Calculated properties

* the gas-phase abstraction Rh(Me-amd)(CO)2 + F → Rh(CH3NC(CH3)NCH2)(CO)2 + HF, Me-amd: N,N'-dimethylacetamidinate: r2SCAN-D4//ωB97X-D3(BJ) (remark: the same calculation in ωB97M-V missed its lab check on activation energies; a lower saddle may exist) enthalpy barrier at 298 K with respect to the free reactants on the doublet potential energy surface -168.0 kJ mol⁻¹
* gas-phase protolysis W((CH3)3CN)2(N(CH3)2)2 + N2H4 → W((CH3)3CN)2(N(CH3)2)(NH2NH) + HN(CH3)2: ωB97M-V//ωB97X-D3(BJ) (remark: this method missed its lab check on activation energies) ΔH‡(298 K) relative to separated reactants on the singlet surface 32.9 kJ mol⁻¹
* gas-phase silyl group transfer between Mo(CH2CHCH2)4 and SiH4 producing Mo(CH2CHCH2)3(SiH3) and CH3CHCH2: PW6B95-D3(BJ)//ωB97X-D3(BJ) (remark: not checked against measurements; part of the path wasn't followed, so the barrier may be higher) ΔH‡(298 K) relative to separated reactants on the singlet surface 101.3 kJ mol⁻¹
* the gas-phase protolysis RhCl3F3 + HCl → RhCl4F2 + HF: PW6B95-D3(BJ)//ωB97X-D3(BJ) (remark: the same calculation in ωB97M-V missed its lab check on activation energies; a ground state's spin is unsure; a species has a lower, rearranged form) transition-state enthalpy relative to the free reactants at 298 K for the quartet pathway -20.2 kJ mol⁻¹
* vapor-phase ligand metathesis of WO(CH3)3Cl with Al(CH3)3 giving WO(CH3)4 and Al(CH3)2Cl: r2SCAN-D4//ωB97X-D3(BJ) (remark: not checked against measurements; the saddle lies below the separated products) ΔH‡(298 K) relative to separated reactants on the singlet surface -43.3 kJ mol⁻¹
* the gas-phase insertion SiH(N(CH3)2)3 + SiCl2 → CH3N(CH3)Si(N(CH3)2)(SiHCl2)N(CH3)CH3: PW6B95-D3(BJ)//ωB97X-D3(BJ) (remark: the same calculation in ωB97M-V missed its lab check on activation energies) ΔH‡(298 K) relative to separated reactants on the singlet surface 18.6 kJ mol⁻¹
* the gas-phase ligand exchange SiF4 + Si(CH3)3(N(CH3)2) → SiF3N(CH3)2 + SiF(CH3)3: ωB97M-V//ωB97X-D3(BJ) (remark: not checked against measurements) ΔH‡(298 K) relative to separated reactants on the singlet surface 52.0 kJ mol⁻¹
* formation of RhH(CH2CHCH2)(SH)(CO)2 from Rh(CH2CHCH2)(CO)2 and H2S by gas-phase oxidative addition: PBE0-D3(BJ)//ωB97X-D3(BJ) (remark: the same calculation in ωB97M-V missed its lab check on activation energies) ΔH‡(298 K) relative to separated reactants on the singlet surface 56.1 kJ mol⁻¹
* gas-phase proton-transfer ligand exchange between WO2Cl2 and (CH3)3CNH2 forming WO2((CH3)3CNH)Cl + HCl: PBE0-D3(BJ)//ωB97X-D3(BJ) (remark: the same calculation in ωB97M-V missed its lab check on activation energies) ΔH‡(298 K) relative to separated reactants on the singlet surface 22.5 kJ mol⁻¹
* protonolysis reaction TiF4 + CH3C(O)OH → Ti(CH3C(O)O)F3 + HF in the gas phase: r2SCAN-D4//ωB97X-D3(BJ) (remark: the same calculation in ωB97M-V missed its lab check on activation energies; the saddle lies below the separated products) ΔH‡(298 K) relative to separated reactants on the singlet surface 8.6 kJ mol⁻¹
* gas-phase formation of GeH2(NH2)2 and H2 from GeH3NH2 and NH3 by protonolysis: CCSD(T)//ωB97X-D3(BJ) (remark: the same calculation in ωB97M-V missed its lab check on activation energies; its basis overbinds saddles with such heavy atoms, so the barrier is probably too low) ΔH‡(298 K) relative to separated reactants on the singlet surface 184.9 kJ mol⁻¹
* the gas-phase abstraction Ti(N(CH3)2)2Cl2 + CH3 → Ti(N(CH3)2)2Cl + CH3Cl: PW6B95-D3(BJ)//ωB97X-D3(BJ) (remark: the same calculation in ωB97M-V missed its lab check on activation energies; the saddle lies below the separated products) enthalpy barrier at 298 K with respect to the free reactants on the doublet potential energy surface 67.1 kJ mol⁻¹
* gas-phase formation of Mo(HCOO)F4 and HF from MoF5 and HCOOH by protonolysis: PW6B95-D3(BJ)//ωB97X-D3(BJ) (remark: the same calculation in ωB97M-V missed its lab check on activation energies; a lower saddle may exist) enthalpy barrier at 298 K with respect to the free reactants on the doublet potential energy surface -9.7 kJ mol⁻¹
* the gas-phase abstraction Al(CH3)2Cl + O → Al(CH2)(CH3)Cl + OH: r2SCAN-D4//ωB97X-D3(BJ) (remark: the same calculation in ωB97M-V missed its lab check on activation energies; the saddle lies below the separated products) enthalpy of activation at 298 K (triplet pathway, from separated reactants) -150.1 kJ mol⁻¹
* the gas-phase protolysis BF2CH3 + HF → BF3 + CH4: PBE0-D3(BJ)//ωB97X-D3(BJ) (remark: the same calculation in ωB97M-V missed its lab check on activation energies) ΔH‡(298 K) relative to separated reactants on the singlet surface 92.6 kJ mol⁻¹
* formation of RuH2(C2H5)I(PF3)3 from RuH2(PF3)3 and CH3CH2I by gas-phase oxidative addition: PBE0-D3(BJ)//ωB97X-D3(BJ) (remark: the same calculation in ωB97M-V missed its lab check on activation energies; backside and radical paths weren't searched) ΔH‡(298 K) relative to separated reactants on the singlet surface 62.4 kJ mol⁻¹